Relaxed structures from a DFT study of cleavage through a sheet of interstitial C in the (100) plane of Mo (Im-3m); 2.52 C per nm² or 1 per 4 primitive cells of the plane, neutral cell, cut between atomic planes 1.58 Å apart

They can include metastable forms, forms that only their symmetry keeps from distorting, and reference structures, such as a clean host or a free molecule. Many lattices were held, and may come from another functional. Learned potentials proposed many of the starting structures, and made any amorphous part.

A slab (1 C and 40 Mo atoms), relaxed in r2SCAN with the first 8 atoms held:
41
Lattice="6.3028 0 0 0 6.3028 0 0 0 26.7" pbc="T T F"
Mo 1.576 1.576 12.553
Mo 4.727 1.576 12.553
Mo 1.576 4.727 12.553
Mo 4.727 4.727 12.553
Mo 0 0 14.128
Mo 3.151 0 14.128
Mo 0 3.151 14.128
Mo 3.151 3.151 14.128
Mo 1.405 1.405 6.369
Mo 4.9 1.753 6.368
Mo 4.555 4.555 6.368
Mo 1.753 4.9 6.368
Mo 3.162 0.012 7.799
Mo 3.142 3.142 7.798
Mo 0.012 3.162 7.799
Mo 6.295 6.295 7.798
Mo 1.576 1.576 9.412
Mo 4.733 1.581 9.41
Mo 1.581 4.733 9.41
Mo 4.726 4.726 9.409
Mo 0.002 0.001 10.96
Mo 3.153 0.002 10.962
Mo 0.002 3.153 10.962
Mo 3.153 3.153 10.96
Mo 1.576 1.576 15.703
Mo 4.725 1.574 15.737
Mo 1.574 4.725 15.737
Mo 4.727 4.727 15.704
Mo 3.177 3.177 17.274
Mo 6.276 3.178 17.275
Mo 3.178 6.276 17.275
Mo 6.275 6.275 17.273
Mo 1.573 1.573 18.733
Mo 4.728 1.574 18.945
Mo 1.574 4.728 18.945
Mo 4.724 4.724 18.906
Mo 0.087 0.087 20.345
Mo 3.062 0.088 20.344
Mo 0.088 3.062 20.344
Mo 3.057 3.057 20.342
C 1.572 1.572 20.897

A periodic cell of the crystal with a sheet of the guest (Mo40C), relaxed in r2SCAN with its height free:
{"group": "P4/mmm", "cell": {"a": 6.303, "c": 15.99}, "sites": [["C", "1d", 0.5, 0.5, 0.5], ["Mo", "1a", 0, 0, 0], ["Mo", "1c", 0.5, 0.5, 0], ["Mo", "2f", 0, 0.5, 0], ["Mo", "2g", 0, 0, 0.1991], ["Mo", "2g", 0, 0, 0.401], ["Mo", "2h", 0.5, 0.5, 0.1935], ["Mo", "2h", 0.5, 0.5, 0.377], ["Mo", "4i", 0, 0.5, 0.1975], ["Mo", "4i", 0, 0.5, 0.3968], ["Mo", "4k", 0.2547, 0.2547, 0.5], ["Mo", "8r", 0.247, 0.247, 0.2965], ["Mo", "8r", 0.2494, 0.2494, 0.0987]]}
